## In4Cu7Pd (P-3m1), uniaxially strained by -1% along [11-20]
WC results
density of states within about 0.4 eV of the Fermi energy: 0.230 states/eV per atom

## SbVTe4 (P63/mmc)
PBE+D3(BJ) results
density of states within about 0.4 eV of the Fermi energy: 0.699 states/eV per atom
spin polarization around the Fermi energy: 38.31 %
largest single-site spin moment (m_max): 1.275 Bohr magnetons